Computed values

formula  space group  case  functional  remark  result
SiH(NMe2)3 adsorbed on bare β-Si3N4(0001)  -  coverage 0.67 per nm², reacted: split into SiC6H18N3 (on N and Si) and H (on N), 1 C-H bond opened  rev-vdW-DF2//r2SCAN+rVV10  not checked against measurements; the surface is metastable, as it has a lower form; other products may be lower  energy change on reactive adsorption of the gas-phase molecule (negative if exothermic) -5.87 eV
Nb diffusion along the Cu(111)/β-Si3N4(0001) coincidence interface  -  surface cell ratio 9:1, misorientation 0°, ε1 = -0.3% and ε2 = -0.3% in Si3N4  PBEsol  the same calculation in r2SCAN missed its lab check; an idealized interface; may depend on the cell's width  migration activation energy Em of interstitial(cy) Nb parallel to [-101] 1.46 eV; migration activation energy Em of interstitial(cy) Nb parallel to [1-21] 1.46 eV
N dangling bond back-bonded to two Si with F added, near the interface of Si3N4 with the polar faces of Al0.25Ga0.75N  -  1.8 Å into amorphous Si3N4 from interface 2 (N face, (000-1), of Al0.25Ga0.75N)  HISS  one site in one model; the site was built around H, so may be tight; a lower structure may be missing; a nearby site is lower; a lower state of another sort isn't counted; not checked against measurements  detachment energy of fluorine as a free atom, with the charge state staying at 0 2.15 eV; detachment energy of fluorine as a free atom, with the charge state staying at -1 -0.19 eV
interstitial H near the interface of GeO2 on Ge(110)  -  7.7 Å into the Ge from interface 1, bonded to 2 Ge at charge +1, bonded to 1 Ge at charge -1  HSE06  one site in one model; its depth differs with its charge; this method missed its lab check  +1/-1 trap level above the germanium valence band edge 0.35 eV; trap level depth Ec − Et for the +1/-1 transition, relative to Ec of germanium 0.31 eV; Fermi level above the amorphous GeO2 VBM at which charge states +1 and -1 have equal formation energy 3.55 eV; trap depth below the conduction band of amorphous GeO2, +1/-1 transition 1.63 eV
low-cristobalite SiO2(101) (single-silanol coverage: 4.9 nm⁻²)  -  band of the O-H stretch of OH bonded to Hf (the higher in wavenumber of 2 such; one mode per cell) at the reacting site after the step Hf-O-H* + Ti(OMe)4 → Hf-O-Ti(OMe)3* + MeOH (earlier: HfCl4 binds at O-H and loses Cl as HCl, then H2O replaces the grafted group's Cl with OH, releasing HCl (three times)), in-plane cell area of 1.6 nm²  r2SCAN+rVV10  not checked against measurements; the product may have lower forms  surface-normal component of the infrared intensity per cell 6.5 km/mol
bare Ir(111)  -  ordered monolayer of the thiol C12H10S (R-SH → RS* + ½ H2, R = biphenyl-4-yl), 4.49 molecules per nm², 2 per cell  BEEF-vdW on rev-vdW-DF2 geometries  this kind of calculation missed its lab check; such changes were mostly too negative  WF shift vs. uncoated substrate -2.01 eV
monoclinic zirconium(IV) oxide  P21/c  N dopant on an O site adjacent to a Sr dopant on a Zr site, charge +3, on the O site with 3 Zr at 2.05 to 2.16 Å, atom: Sr with 9 O at 2.20 to 3.12 Å and 1 N at 2.72 Å, part of the defect  HSE06 ΔSCF on r2SCAN geometries  such values missed their lab check, which had only other elements  Sr 3d core-level binding energy shift relative to substitutional Sr on the Zr site in charge state -2 3.02 eV
the reaction CH3CH(CH3)OH* → CH3CH(CH3)O* + H* on Ru(0001) precovered with 1.9 (MeCp) per nm²  -  1.59 nm² cell  harmonic transition-state theory on r2SCAN+rVV10//rev-vdW-DF2  the same calculation in rev-vdW-DF2 missed its lab check on clean surfaces' barriers; any barrier to entering the layer is left out; may be too fast, as any rise to the separated fragments isn't counted  common logarithm of the reaction probability per surface collision from the gas phase at 300 °C, layer blocking not included -0.2
T-phase (P42/nmc) HfO2 (110) film with 6 layers of metal ions and vacuum on both sides  -  1 adsorbed NH3 per face per 26 Å² surface unit cell, indices based on a 3.6 × 3.6 × 5.2 Å unit cell  r2SCAN+rVV10  not checked against measurements; it may have no barrier to the lower form; only metastable  surface energy σ (mean of both faces, relative to the crystal and free NH3 at 0 K) 1.41 J m⁻²; E − E_ref (ref.: bulk monoclinic P21/c with isolated NH3 at 0 K) 509.6 meV per cation; relative energy (vs. this slab's lowest-energy structure found) 218 meV per cation
amorphous In-Ga oxide (In:Ga = 1:5)  -  Ga atom (neighbours O at 1.81, 1.88 and 2.00 Å; nearest metal Ga at 2.81 Å; 3.19 Å from the defect) with the most spin in its sphere at an O vacancy holding one H (charge 0; as H on metal; the missing O was bonded to 3 Ga; nearest metals Ga at 2.1 Å, Ga at 2.3 Å, Ga at 2.5 Å, Ga at 3.2 Å and In at 3.4 Å)  LAK on r2SCAN geometries  a learned potential made the glass; this form is never the stable one in HSE06  s-like net spin within the atom's PAW radius 0.140 electrons; l = 1 projected spin population in the atom's PAW augmentation sphere 0.113 electrons; local d spin magnetization in the PAW sphere 0.003 electrons
V_Si near the interface of HfO2-capped SiO2 on Si(110)  -  6.5 Å into the Si from interface 4, the lower (110) face of Si against SiO2, at a site bonded to 4 Si, Fermi level at the VBM of Si, against Si  HISS  one site in one model; a nearby site is lower; a lower state of another sort isn't counted; not checked against measurements  formation energy of the defect with charge q = +2 4.31 eV; formation energy of the defect with charge q = +1 4.23 eV; formation energy of the defect with charge q = -1 5.51 eV; formation energy of the defect with charge q = -2 6.76 eV
Ga migration in bulk Rh  -  -  RPBE  the same calculation in r2SCAN missed its lab check  migration energy of the Ga–vacancy pair on Rh sites 1.54 eV
a-In-Ga-O (cation ratio In:Ga = 1:2)  -  O atom (bonded to 1 In and 3 Ga; to 1 In and 2 Ga without the defect; 3.99 Å from the defect) at an O vacancy (charge +2; the missing O was bonded to 1 In and 2 Ga; nearest metals Ga at 2.1 Å, Ga at 2.2 Å, In at 2.9 Å, In at 3.3 Å and Ga at 3.4 Å)  r2SCAN  not checked against measurements; a learned potential made the glass; without the cell's charged background, about 0.2 eV higher per unit of positive charge; with the core hole its sign may differ  O 1s BE shift (initial state only) vs. mean O BE of the defect-free film 0.42 eV; initial-state ΔBE(O 1s) vs. the same atom without the defect 0.31 eV
GaAlSb2  P-4m2  Bi dopant on a Ga site, alloy with an ordered atomic arrangement  HSE06  -  closest bismuth–antimony distance, charge state +2 2.88 Å; Bi displacement from the ideal lattice site, charge state +2 0.02 Å; closest bismuth–antimony distance, charge state +1 2.93 Å; Bi displacement from the ideal lattice site, charge state +1 0.02 Å; closest bismuth–antimony distance, charge state 0 2.95 Å; Bi displacement from the ideal lattice site, charge state 0 0.09 Å
gaseous NbEt3  -  name: triethylniobium  ωB97M-V//ωB97X-D3(BJ)  not checked against measurements  adiabatic electron affinity (AEA) for forming the rearranged anion 0.45 eV
antipolar Pbca-Hf0.5Zr0.5O2 with 3.12% O-site vacancies that are not charge-compensated  -  in-plane lattice fixed to the polar phase's (001) plane at -2% biaxial strain, most stable orientation of this phase, one Hf16Zr16O62 special quasirandom structure  HSE06 on r2SCAN+rVV10 geometries  not checked against measurements  HOMO offset relative to the polar Pca2_1 film, with levels aligned at the anions -0.03 eV; E_CBM − E_CBM(polar Pca21 film), aligned at the anions -0.08 eV
near-interface C dangling bond with three Si back-bonds at SiO2 on both polar faces of 4H-SiC, in model 4  -  0.7 Å into the 4H-SiC from interface 2, the C face, (000-1), of 4H-SiC against SiO2, total charge 0, reaction: C• + H2 → C-H + H  LC-ωPBE + transition-state theory with a kT/h prefactor  one path at one site in one model; the same calculation in HSE06 missed its lab check  lg(kf/s⁻¹), ZPE-corrected, at 125 °C 8.2; lg(kf/s⁻¹), ZPE-corrected, at 400 °C 10.3; log10 k_−1 (k_−1 in s⁻¹, reverse step, ZPE-corrected) at 125 °C 7.4; log10 k_−1 (k_−1 in s⁻¹, reverse step, ZPE-corrected) at 400 °C 9.9
hydroxylated α-Al2O3(0001), with 15.3 bridging OH per nm²  -  N atom (in NH; bonded to H, and to O of the surface; donating an H bond to O) of reacted atomic N (turned into NH (with H from the slab, on O)), coverage 0.73 per nm²  r2SCAN ΔSCF on r2SCAN+rVV10 geometries  not checked against measurements; other products may be lower; about the mean of a spin-split line  N 1s XPS shift due to initial-state effects, relative to N with 3 bonded H neighbors in NH3 vapor 0.75 eV
SiO2 on strained Si0.75Ge0.25(001) lattice-matched in plane to Si  -  Si atom (bonded to 1 H at 1.56 Å and 3 Si at 2.33 to 2.34 Å; bonded to the added H; 7.7 Å into the Si0.75Ge0.25 from the interface) at interstitial H (charge +1; 6.8 Å into the Si0.75Ge0.25 from the interface) in a stack  HSE06 ΔSCF  atoms' shifts narrowly missed their lab check; one small model of the interface; the alloy is an ordered stand-in; the frozen core made Si's shifts 12% too large in test molecules  Si 2p core-level shift relative to the same atom in the defect-free structure 0.93 eV
bare rutile TiO2(110)  -  surface O atom (bonded to H and 2 Ti; donating an H bond to N; level with the adsorbate-free surface's top heavy atom) beside the adsorbed product of the step N2H4 → NHNH2* + H* (N2H4 dissociates at a bond to H), coverage 0.87 per nm²  HSE06 ΔSCF on r2SCAN+rVV10 geometries  the product may have lower forms  O 1s binding energy (referenced to the vacuum level of the adsorbate-free surface, calibrated to one measured line) 537.19 eV; O 1s BE shift from the substrate signal 1.04 eV
reaction Al(CH3CH(CH2)CH3)3* → Al(CH3CH(CH2)CH3)2* + CH3CH(CH2)CH3* on Al/Cu-terminated η2-CuAl(001) (axes b < c < a)  -  -  harmonic transition-state theory on optB88-vdW//rev-vdW-DF2  the same calculation in rev-vdW-DF2 missed its lab check on barriers  log10 of the reverse rate coefficient in s⁻¹ per surface site at 300 °C, for unit coverages of the reacting species 6.1; log10 of the fraction of gas-phase collisions with the surface that lead to reaction at 300 °C 0.0
4H-carborundum  P63mc  Mg dopant on a Si site adjacent to a C vacancy defect, 4H polytype, charge -1, Cs symmetry, local vibrational mode: the 2nd highest of 3, mostly of atoms other than the defect's Mg, in a phonon gap  HSE06 at r2SCAN's lattice  its lab check passed, but had no case like this  harmonic vibrational frequency 699 cm^-1
the gas-phase dissociative electron attachment e⁻ + YCl2(OtBu) → YCl(OtBu) + Cl⁻  -  -  B2GP-PLYP-D3(BJ)//ωB97X-D3(BJ)  not checked against measurements  thermochemical threshold at 0 K 1.73 eV
P impurity at the coincidence-matched Ru(0001)/bilayer-graphene heterointerface  -  one solute in every 0.82 nm², 13:16 surface cells coincident, 13.9° twist, graphene lattice strained by -1% and -1%  RPBE+D4  the same calculation in r2SCAN missed its lab check; an idealized interface, with no sites tried inside the graphene; its dispersion energy is unsure; its electronic state is unsure  ΔW_sep per solute atom (Rice-Wang), solute on the Ru fracture surface, negative for embrittlement -0.22 eV